Simulation summary

SCAN predicts that hexagonal La3 Mg3 Pd1 Pt2 (P-62m, no. 189) ((0001) in-plane biaxial strain of +0.5%) has a DOS within ~0.2 eV of EF of 0.734 states/eV per atom.
r²SCAN gives tetragonal Cr2 Ge2 Nb1 Zr1 (P4mm, no. 99) a DOS within ~0.2 eV of EF of 0.929 states/eV per atom, a spin polarization around the Fermi energy of 48.72 % and a largest local spin magnetic moment μ_spin of 1.041 μB.
SCAN predicts that tetragonal Ag2 Ca1 Ge2 (I4/mmm, no. 139) ((001) in-plane biaxial strain of +4.5%) has a DOS within ~0.2 eV of EF of 0.300 states/eV per atom.
LDA+U predicts that ScAgCu4 (F-43m) has a DOS within ~0.2 eV of EF of 0.608 states/eV per atom.